Formula	Symmetry	Method	Computed band gap [eV]
hexagonal Ta$_{7}$BiO$_{19}$	#182	r²SCAN	3.49
rhombohedral NH$_{4}$FeS$_{2}$O$_{8}$	#146	HSE	3.74